Calculated properties

the reactant complex of the gas-phase protolysis WH2Cp2 + CH3C(O)OH → WH(CH3C(O)O)Cp2 + H2 (multiplicity = 1) was studied in ωB97X-D3(BJ), where its W-H distance (bond that the reaction breaks) equals 1.71 Å, its W-H Mayer bond order (bond that the reaction breaks) equals 0.88, its H-O distance (bond that the reaction breaks) equals 0.99 Å, its H-O Mayer bond order (bond that the reaction breaks) equals 0.89, its W-O distance (bond that the reaction forms) equals 3.70 Å and its W-O Mayer bond order (bond that the reaction forms) equals 0.00.